Computed values

DyLaO₅S₂Ti₂ (C2/m, monoclinic) by r²SCAN (remark: without LO-TO splitting) → highest Γ-point phonon frequency 883 cm^-1
NiPdO2 (R-3m) by r²SCAN (remark: the magnetic order is undecided) → site magnetic moment (max.) 1.03 μ_B, magnetization 0.28 T, magnitude of the spin polarisation of the Fermi-level density of states 74 %, E(lowest non-FM order) − E(FM) 2 meV per magnetic atom
TlCu2S2 (I4/mmm) by r2SCAN+rVV10 → shear modulus 22 GPa, E 58 GPa
(101)-oriented GaIrO₆Te surface (P4₂nm, tetragonal) by r²SCAN → surface formation energy 1.22 J m⁻²